Fe₂Mn₂AsSe₂ (P2₁/m, monoclinic) / DFT-r2SCAN / volumetric mass density: 6.16 g/cc / decomposition energy (negative if stable): 62 meV per atom / atomization energy per atom: 3.90 eV/atom / DOS(E_F): 0.20 per eV per atom
α-HgI₂ (P4₂/nmc, tetragonal) / r²SCAN+rVV10 / bulk elastic modulus: 15 GPa [lab value: bulk modulus 15.08 GPa (tetragonal, 293 K, adiabatic, Hill average of single-crystal elastic constants, ultrasonic pulse)]
YAsO4 (P21/c) / DFT-r2SCAN / formation energy from the elements: -2.6 eV/atom
AlMg₂AgS₄ (Pmn2₁, orthorhombic) / DFT-r2SCAN / bulk elastic modulus: 64 GPa
K2Li2Ba4Ag4Po3Te9 (Pmm2), wavelength: 633, thickness: 10 / PBEsol, from the optical spectrum / Drude plasma frequency: 4.38 eV
Nb₉TaO (P4/mmm, tetragonal) / DFT-r2SCAN / formation energy from the elements: -0.3 eV/atom
InAl(BO3)2 (R-3), (10-14) surface / DFT-r2SCAN / valence band maximum below the vacuum level: 7.5 eV
W₃Y₂O₁₂ (C2/c, monoclinic), temperature: 300 / DFT-r2SCAN / proportion of heat-carrying phonon scattering due to four-phonon interactions in an r2SCAN BTE calculation at 300 K: 8.2 % / thermal-conductivity-weighted median phonon mean free path at 300 K from r2SCAN BTE calculations: 11.6 nm
Pd₂Si (I4/mmm, tetragonal) / DFT-r2SCAN / magnetic moment per atom: 0.0 μB/atom
Au₂CaSrNa (P4₂/mnm, tetragonal) / phonons alone in r²SCAN, at 300 K / electron mean free path λ at 300 K (r2SCAN): 11.0 nm
Cu₂MgGe (P6₃/mmc, hexagonal) / phonons alone in r²SCAN, at 300 K / electron mean free path λ at 300 K (r2SCAN): 8.3 nm
Er₂O₆S (C2/c, monoclinic), (310) surface / DFT-r2SCAN / E_surf: 0.8 J m⁻²
Zr₆N₅ (C2/m, monoclinic) / r²SCAN with the coupling to phonons / Sommerfeld constant γ from r2SCAN: 14.90 mJ/(mol K²)
Nd2CuO4 (Cmce) / r²SCAN+U / bulk elastic modulus: 146 GPa
HfY₂C₂ (P3̄m1, trigonal) / r²SCAN+D4 / formation energy from the elements: -0.6 eV/atom
AlIn₃LiGeSb₃ (P1, triclinic) / DFT-r2SCAN / magnetic moment per atom: 0.0 μB/atom
Sn4GeSbI (F222) / DFT-HSE06 / calculated electronic band gap: 0.6 eV
FeCuSe₂ (P4̄m2, tetragonal) / HSEsol / calculated direct gap E_g^dir: 1.41 eV / calculated fundamental gap including spin–orbit effects: 1.26 eV / volumetric mass density: 5.52 g/cc / decomposition energy (negative if stable): 27 meV per atom [lab value: FeCuSe2 (eskebornite, Pm-3m): density 5.35 g/cm³ (directly measured)]
Mo₄BaO₈ (P1̄, triclinic) / DFT-r2SCAN / bulk elastic modulus: 108 GPa
Chevrel phase Mo₆CaS₈ / r²SCAN with the coupling to phonons / Sommerfeld constant γ from r2SCAN: 68.93 mJ/(mol K²)
NbC₈ (P6/mmm, hexagonal), (101̄2) surface / DFT-r2SCAN / E_surf: 0.3 J m⁻²
Tm₄As₃S₃ (P4mm, tetragonal) / DFT-r2SCAN / shear modulus μ: 53 GPa / elastic modulus: 131 GPa
InZr₂N (P6₃/mmc, hexagonal) / DFT-r2SCAN / mean atomic volume: 17 Å³/atom
FeY₆Sb₂ (P6̄2m, hexagonal), wavelength: 555, thickness: 10 / r²SCAN, from the optical spectrum / Drude plasma frequency: 1.41 eV